SrCaC2H4O6Cl2 [Cm] / PBEsol / ΔE_f: -1.76 eV atom⁻¹